{"compound": "polar orthorhombic ZrO₂", "system": "+3% biaxial strain in (010), no Poisson relaxation", "method": "PET-MAD-S 1.6 (machine-learned potential)", "strain-induced change in total energy [meV per atom]": 24.19, "⟨σ∥⟩ (tension positive) [GPa]": 9.671}
{"compound": "V2InO6", "space_group": "C2/m", "system": "+2.25% biaxial strain in the (001) plane, other dimensions held", "method": "PET-OMat-S (machine-learned potential)", "strain-induced change in total energy [meV per atom]": 12.78, "⟨σ∥⟩ (tension positive) [GPa]": 7.261}
{"compound": "S2 Ta1", "system": "isolated sheet, uniaxial strain of -1.2% in the sheet plane, transverse to the shortest primitive vector", "method": "MACE-MPA-0 (machine-learned potential)", "strain-induced change in total energy [meV per atom]": 1.143, "σ2D (uniaxial, tensile positive) [N/m]": -0.940}
{"compound": "Hg3Be5S7Se", "space_group": "P3m1", "system": "+0.8% biaxial strain in the (10-10) plane", "method": "PET-MAD-S 1.6+D3(BJ) (machine-learned potential)", "strain-induced change in total energy [meV per atom]": 0.844, "⟨σ∥⟩ (tension positive) [GPa]": 1.472}
{"compound": "Cu2HgGeSe2Te2", "space_group": "Amm2", "system": "+2.4% uniaxial strain along [100]", "method": "GAM", "strain-induced change in total energy [meV per atom]": 2.192, "longitudinal stress in uniaxial tension (+) or compression (−) [GPa]": 1.071}
{"compound": "Cu2CdSnTe4", "space_group": "I-42m", "system": "+1.2% biaxial strain in the (110) plane", "method": "PBEsol", "strain-induced change in total energy [meV per atom]": 2.127, "⟨σ∥⟩ (tension positive) [GPa]": 1.020}
{"compound": "Sr2Pd3CuBi4", "space_group": "P-4m2", "system": "-1.6% uniaxial strain along [100]", "method": "PBEsol", "remark": "doubtful", "strain-induced change in total energy [meV per atom]": 0.174}
{"compound": "titanite-type CaGe₂O₅", "space_group": "C2/c", "system": "+2.4% biaxial strain in (100), no Poisson relaxation", "method": "rigid-ion Morse (force field)", "strain-induced change in total energy [meV per atom]": 15.02, "⟨σ∥⟩ (tension positive) [GPa]": 7.989}
{"compound": "tetragonal Al2 Ru1", "space_group": "I4/mmm", "system": "uniaxial strain ∥ [001]: +0.5%", "method": "revTPSS", "strain-induced change in total energy [meV per atom]": 0.218, "longitudinal stress in uniaxial tension (+) or compression (−) [GPa]": 1.083}
{"compound": "monoclinic Ag1 Cd2 Ga1 Se4", "space_group": "Cm", "system": "+2% biaxial strain in (010), no Poisson relaxation", "method": "r2SCAN", "strain-induced change in total energy [meV per atom]": 6.740, "⟨σ∥⟩ (tension positive) [GPa]": 2.090}
{"compound": "rhombohedral Sc1 Se3 Si1", "space_group": "R3̄", "system": "+4.5% biaxial strain in (0001), no Poisson relaxation", "method": "PET-MAD-S 1.6+D3(BJ) (machine-learned potential)", "strain-induced change in total energy [meV per atom]": 37.37, "⟨σ∥⟩ (tension positive) [GPa]": 5.129}
{"compound": "hexagonal Ag9 In1 Sn2", "space_group": "P6̄m2", "system": "+3% biaxial strain in (0001), no Poisson relaxation", "method": "PBEsol", "remark": "doubtful", "strain-induced change in total energy [meV per atom]": 19.22}
{"compound": "trigonal Ba1 Nb1 O8 P2", "space_group": "P3̄m1", "system": "under +3.38% shear between [0001] and [11̄00]", "method": "r2SCAN", "strain-induced change in total energy [meV per atom]": 1.834, "shear stress [GPa]": 1.178}
{"compound": "trigonal Hg3 Se4 Te2 Zn3", "space_group": "P3m1", "system": "under biaxial strain of +1% in the (0001) plane", "method": "PBEsol", "strain-induced change in total energy [meV per atom]": 1.226, "⟨σ∥⟩ (tension positive) [GPa]": 0.865}
{"compound": "Sc2Si4O11", "space_group": "P-1", "system": "+1.6% uniaxial strain along [100]", "method": "rev-vdW-DF2", "strain-induced change in total energy [meV per atom]": 1.358, "longitudinal stress in uniaxial tension (+) or compression (−) [GPa]": 2.018}
{"compound": "orthorhombic As2 K2 Sn1", "space_group": "Ibam", "system": "under uniaxial strain of +1.6% in the [010] direction, other dimensions fixed", "method": "CHGNet 0.3.0+D3(BJ) (machine-learned potential)", "strain-induced change in total energy [meV per atom]": 0.645, "longitudinal stress in uniaxial tension (+) or compression (−) [GPa]": 0.376}
{"compound": "orthorhombic Al1 As6 Ga3 In2", "space_group": "C222", "system": "+3% biaxial strain in (001), no Poisson relaxation", "method": "r2SCAN", "remark": "doubtful: two programs disagree under PBEsol", "strain-induced change in total energy [meV per atom]": 19.16}
{"compound": "monoclinic Ge3 Si1", "space_group": "C2/m", "system": "uniaxial strain ∥ [100]: +1.5%", "method": "Tersoff (force field)", "strain-induced change in total energy [meV per atom]": 2.395, "longitudinal stress in uniaxial tension (+) or compression (−) [GPa]": 2.320}
{"compound": "monoclinic Al5 Ni1 Ru4", "space_group": "C2/m", "system": "uniaxial strain ∥ [010]: -3%", "method": "PET-MAD-S 1.6 (machine-learned potential)", "strain-induced change in total energy [meV per atom]": 12.03, "longitudinal stress in uniaxial tension (+) or compression (−) [GPa]": -9.883}
{"compound": "Ba6Ni5O15", "space_group": "R32", "system": "+2% biaxial strain in the (10-10) plane", "method": "r2SCAN", "remark": "doubtful", "strain-induced change in total energy [meV per atom]": 6.922}
{"compound": "rhombohedral Ag1 Ga1 S2", "space_group": "R3̄m", "system": "under +1.5% shear between [112̄0] and [11̄00]", "method": "PBEsol", "strain-induced change in total energy [meV per atom]": 0.380, "shear stress [GPa]": 0.485}
{"compound": "monoclinic Ca1 Ge4 O9", "space_group": "C2", "system": "under biaxial strain of -0.5% in the (010) plane", "method": "rigid-ion Morse (force field)", "strain-induced change in total energy [meV per atom]": 0.455, "⟨σ∥⟩ (tension positive) [GPa]": -1.110}
{"compound": "monoclinic Al3 In2 N7 Sc2", "space_group": "Cm", "system": "under uniaxial strain of -2.4% in the [010] direction, other dimensions fixed", "method": "CHGNet 0.3.0+D3(BJ) (machine-learned potential)", "strain-induced change in total energy [meV per atom]": 5.877, "longitudinal stress in uniaxial tension (+) or compression (−) [GPa]": -8.232}
{"compound": "SbS", "space_group": "P-3m1", "system": "-0.5% biaxial strain in the (0001) plane", "method": "r2SCAN+D3(BJ)", "strain-induced change in total energy [meV per atom]": 0.366, "⟨σ∥⟩ (tension positive) [GPa]": -0.458}
{"compound": "monoclinic Ge1 Li4 S6 Si1", "space_group": "Cm", "system": "under biaxial strain of +3% in the (001) plane", "method": "PET-MAD-S 1.6 (machine-learned potential)", "strain-induced change in total energy [meV per atom]": 8.417, "⟨σ∥⟩ (tension positive) [GPa]": 2.152}
{"compound": "monoclinic Al2 Ba3 Ga1 Ir3 Sr3", "space_group": "Cm", "system": "uniaxial strain ∥ [010]: -0.8%", "method": "MACE-MPA-0 (machine-learned potential)", "strain-induced change in total energy [meV per atom]": 0.224, "longitudinal stress in uniaxial tension (+) or compression (−) [GPa]": -0.254}
{"compound": "rhombohedral Al3 As6 In4 N1", "space_group": "R3m", "system": "under biaxial strain of +4.5% in the (0001) plane", "method": "PBEsol", "strain-induced change in total energy [meV per atom]": 37.23, "⟨σ∥⟩ (tension positive) [GPa]": 5.208}
{"compound": "cubic PdSe₂", "system": "under +1.8% shear between [110] and [001]", "method": "r2SCAN+SOC", "strain-induced change in total energy [meV per atom]": 0.604, "shear stress [GPa]": 0.523}
{"compound": "rhombohedral C1 Si5", "space_group": "R32", "system": "under biaxial strain of +1% in the (0001) plane", "method": "Tersoff (force field)", "strain-induced change in total energy [meV per atom]": 2.889, "⟨σ∥⟩ (tension positive) [GPa]": 2.885}
{"compound": "Cu4Ag2PdIn3Sn2", "space_group": "Pm", "system": "+3% uniaxial strain along [001], other dimensions held", "method": "PBEsol", "remark": "doubtful", "strain-induced change in total energy [meV per atom]": 5.026}
{"compound": "Gd2S3-type Y₂O₃", "system": "uniaxial strain ∥ [010]: -2%", "method": "PET-OMat-S (machine-learned potential)", "strain-induced change in total energy [meV per atom]": 4.780, "longitudinal stress in uniaxial tension (+) or compression (−) [GPa]": -5.904}
{"compound": "Ga8P7Sb", "space_group": "I-42m", "system": "+0.8% biaxial strain in the (001) plane", "method": "PET-OMAD-S (machine-learned potential)", "strain-induced change in total energy [meV per atom]": 0.953, "⟨σ∥⟩ (tension positive) [GPa]": 0.899}